{"formula": "Ni(PF3)4/Si2Cl6/H2 thermal ALD of NiSi2 (dosed in that order) on Si-terminated NiSi2(111)", "case": "doses: 10 Pa for 2 s then 100 Pa for 10 s then 100 Pa for 10 s, with 5 s purges", "xc": "a mean-field microkinetic model on optB88-vdW//rev-vdW-DF2 (worse than guessing on published processes)", "remark": "this model missed its lab check; no growth of NiSi2; that may be false, as this functional puts deposition too far uphill", "net Ni growth per cycle (100 °C) [atoms/nm²]": 0.00, "net Si growth per cycle (100 °C) [atoms/nm²]": 0.00, "net Ni growth per cycle (200 °C) [atoms/nm²]": 0.00, "net Si growth per cycle (200 °C) [atoms/nm²]": 0.00, "net Ni growth per cycle (400 °C) [atoms/nm²]": 0.00, "net Si growth per cycle (400 °C) [atoms/nm²]": 0.00}
{"formula": "NiSi growth by thermal ALD from nickel acetylacetonate, Ni(acac)2, followed by Si3H8 on a NiSi(111) surface terminated by both Ni and Si", "case": "doses: 10 Pa for 2 s then 100 Pa for 10 s, with 5 s purges, acac: acetylacetonate", "xc": "a mean-field microkinetic model on RPBE//rev-vdW-DF2 (worse than guessing on published processes)", "remark": "this model missed its lab check; growth from the precursor alone may be false; the model has no sink for the precursor's carbon, so any that stays limits growth; saturation is unsure, as dense layers rebuild the surface; no growth of NiSi; that may be false, as this functional puts deposition too far uphill", "net Ni growth per cycle (300 °C) [atoms/nm²]": 0.00, "net Si growth per cycle (300 °C) [atoms/nm²]": 0.00, "net Ni growth per cycle (400 °C) [atoms/nm²]": 0.00, "net Si growth per cycle (400 °C) [atoms/nm²]": 0.00}
{"formula": "thermal ALD of Ni2Si on Ni-terminated δ-Ni2Si(100) (axes b < a < c) from NiCp(NO), then SiH3CH3", "case": "doses: 10 Pa for 2 s then 100 Pa for 10 s, with 5 s purges", "xc": "a mean-field microkinetic model on optB88-vdW//rev-vdW-DF2 (worse than guessing on published processes)", "remark": "this model missed its lab check; the precursor already loosens a ligand as it lands; the model has no sink for the precursor's carbon, so any that stays limits growth; saturation is unsure, as dense layers rebuild the surface; no growth of Ni2Si, with solid SiC favoured; that may be false, as this functional puts deposition too far uphill", "net Ni growth per cycle (200 °C) [atoms/nm²]": 0.00, "net Si growth per cycle (200 °C) [atoms/nm²]": 0.00}